Crystal & Case & Method & Remark & Result \\
\hline
the reaction Mo(CO)4* → Mo(CO)3* + CO* on Mo(110) & - & rev-vdW-DF2 & this method missed its lab check & activation energy from the adsorbed reactant 0.21 eV \\
AlBrCl3(ads) → AlBrCl2(ads) + Cl(ads) on Al-terminated γ-TiAl(110) & - & harmonic transition-state theory on rev-vdW-DF2 & this method missed its lab check on barriers; DFT didn't follow the whole path & log10 of the forward rate coefficient in s⁻¹ at 200 °C 2.5; log10 of the forward rate coefficient in s⁻¹ at 300 °C 4.3; log10 of the forward rate coefficient in s⁻¹ at 400 °C 5.6; base-10 logarithm of the per-site reverse rate constant in s⁻¹ at 300 °C and unit coverages 1.5 \\
polar orthorhombic (Pca21) ZrO2 with Ti on 6.25% of the cation sites & (111) film at +2% biaxial strain, one quasi-random Zr30Ti2O64 cell, single domain, axis 1 the long one and 3 along the polarization as counted from fluorite & r²SCAN & not checked against measurements & elastic stiffness C11 205 GPa; elastic stiffness C22 352 GPa; elastic stiffness C33 359 GPa; elastic stiffness C23 109 GPa; elastic stiffness C13 46 GPa; elastic stiffness C12 68 GPa \\
an isolated pair of neutral Ne and Ta atoms & lowest electronic state found, relative to the separate atoms & scalar-relativistic CCSD(T) & not checked against measurements & potential energy of interaction with the atoms 0.6 Å apart 576.3 eV; potential energy of interaction with the atoms 0.7 Å apart 325.0 eV \\
TiN(111), with a full layer of NH in the places of the next N & HfCl4 adsorbed, 0.93 nm² cell, gas at 10 Pa & transition-state theory on r²SCAN+rVV10 & not checked against measurements & log10(equilibrium coverage) of the molecularly adsorbed species at 250 °C, as a fraction of sites and with reactions neglected -0.1 \\
C5Me5H adsorbed on hydroxylated α-Al2O3(0001), with 15.3 bridging OH per nm² & coverage 0.73 per nm², intact & RPBE-D3//r²SCAN+rVV10 & not checked against measurements & energy of adsorption, negative when adsorption is favorable -1.06 eV \\
the gas-phase reaction TaCl5 + HF → TaFCl4 + HCl & - & r²SCAN-D4//PBE0-D3(BJ) & - & reaction enthalpy ΔH_r at T = 298 K -36.2 kJ mol⁻¹ \\
unsupported 6-cation-layer ZrO2 (100) slab cleaved from the monoclinic P21/c phase & 2 H2O adsorbed on each surface per 28 Å² cell & HSE06 on r²SCAN+rVV10 geometries & not checked against measurements; sensitive to the arrangement of H; the k-mesh can miss a band edge & ionization energy averaged over both surfaces 7.56 eV; mean of the top- and bottom-surface EAs 2.19 eV; computed energy band gap (counting any surface states) 5.38 eV \\
α-silicon nitride & As(N) defect, substitutional on Wyckoff letter c (multiplicity 6), silicon coordination number 3, mean neighbour distance 1.73 Å & r²SCAN with HSE06 band edges & a further charge may be stable & lowest stable defect charge state -2 e \\
diamond (carbon) & Cu(i) defect, defect charge +1, conc. 1E20 cm-3, temp. 300 K, relaxation-time approx., w/o free-carrier scattering & r²SCAN + T-matrix and Boltzmann transport & this method missed its lab check on dopants that give free carriers; may not be converged in the phonon mesh; rough, as a distortion around the defect is nearly unstable & frequency below which phonons carry 50% of the heat 11 THz; phonon mean free path ℓ at which the normalised accumulated κ is 50% 110 nm \\
gas-phase reaction YCp2(NHMe) → YCp2 + NHMe & - & a collision-limit estimate on ωB97M-V//PBE0-D3(BJ) & not checked against measurements & log10 of an upper bound on the high-pressure rate constant in s⁻¹ at 200 °C -23.6; log10 of an upper bound on the high-pressure rate constant in s⁻¹ at 300 °C -16.1; log10 of an upper bound on the high-pressure rate constant in s⁻¹ at 400 °C -10.8 \\
substitutional Ce atom occupying the Hf site at the (011) wall between head-to-tail 90° domains in polar orthorhombic HfO2 (Pca21) & (a,c,b) twin with b↔c, q = 0 defect at (0, 0, 0) in nonpolar parent cell coordinates, DW area 74 Å² per defect & r²SCAN on r²SCAN+rVV10 geometries & not checked against measurements; the wall slides freely from some places & energy of attraction between the defect and the domain wall (negative if they repel) 0.081 eV \\
outward H diffusion at Ru(0001) & the most weakly bound atom of an adsorbed layer of 10.5 H atoms/nm² (6 per cell), with the others left on the surface, from its most stable site 2.15 to 4.3 Å deep to that up to 2.15 Å deep, no tunneling & r²SCAN+rVV10 + harmonic transition-state theory on rescaled rev-vdW-DF2 geometries and vibrations & not checked against measurements & log₁₀(k/s⁻¹) at 200 °C 5.2; log₁₀(k/s⁻¹) at 300 °C 6.5; log₁₀(k/s⁻¹) at 400 °C 7.5 \\
the reaction Co(CO)4* → Co(CO)3* + CO* on Co(0001) & - & RPBE//rev-vdW-DF2 & it probably has a faster way to split; further bonds break past the saddle & transition-state energy relative to the gas-phase reactant -1.02 eV \\
the gas-phase dissociative ionization e⁻ + SiH2(NHtBu) → SiH(NHtBu) + H⁺ + 2 e⁻ & - & CCSD(T)//ωB97X-D3(BJ) & not checked against measurements & thermodynamic threshold energy at 0 K 15.70 eV \\
Si(001)–Al2O3 interface & Si atom (bonded to 1 O at 1.68 Å and 3 Si at 2.37 to 2.46 Å; 1.4 Å from the defect's centre; 0.5 Å into the Si from the interface) at an O vacancy (charge 0; 0.2 Å into the amorphous Al2O3 from the interface) in a stack & HSE06 ΔSCF & atoms' shifts narrowly missed their lab check; one small model of the interface; includes a wider rearrangement of the stack; the frozen core made Si's shifts 12% too large in test molecules & XPS binding-energy shift of Si 2p from the same atom's defect-free value -1.38 eV \\